First-principles data

Task: estimate the r2SCAN meta-GGA result for Y2Pt2Zn (Immm).
Answer: unscreened Drude ħω_p 4.23 eV, minimum unscreened ħω_p over polarizations 2.61 eV, energy of the lowest plasmon mode 12.71 eV, quasi-static Q_LSPR (−ε_1/ε_2) at 633 nm 0.33, fraction of incident sunlight absorbed by an opaque specimen 41 % and visible transmittance T_vis at a film thickness of 10 nm 35 %

Task: estimate the HSE06 hybrid DFT result for Ga2AlCrO6 (R3).
Answer: computed direct gap E_g^dir 5.28 eV

Q: What does r2SCAN meta-GGA give for LaGaSn (P3m1)?
A: The ε″ (interband, 3 eV) is 19 and the ε″ (interband, 5 eV) is 8.3.

Task: estimate the r2SCAN meta-GGA result for NaHSe2 (P1).
Answer: m* of holes at 4° from the a-axis 0.25 m_e, effective hole mass at 18 degrees from the direction perpendicular to the a–c plane 3.5 m_e and m_h at 17° to [001] 12 m_e